Calculated properties

At the harmonic transition-state theory on optB88-vdW//rev-vdW-DF2 level, H2O2* → 2 OH* on O-precovered Ir(111) (9.7 O/nm²) (surface cell area 1.03 nm²) (remark: the same calculation in rev-vdW-DF2 missed its lab check on clean surfaces' barriers; the layer rearranges into a higher form than its reference, and a lower one may exist; a structure isn't fully relaxed; the search may have missed a lower arrangement of the layer) shows a log10 kf(200 °C) in s⁻¹ of 11.5, a log10 kf(300 °C) in s⁻¹ of 11.7, a log10 kf(400 °C) in s⁻¹ of 11.9 and a log10 kb (s⁻¹ per site, unit coverages) at 300 °C of -3.6.